Simulation summary

- substitutional N on the S sublattice next to an adjacent V_S in the same S sublayer of unsupported monolayer 2H-MoS<sub>2</sub>: r²SCAN+rVV10 (remark: not checked against measurements) binding energy (energy released on pairing) for neutral pair from neutral constituents 0.10 eV
- substitutional O on the Se sublattice next to an adjacent V_Se in the same Se sublayer of unsupported monolayer 2H-WSe<sub>2</sub>: HSE06 (remark: not checked against measurements) binding energy (energy released on pairing) for neutral pair from neutral constituents 0.01 eV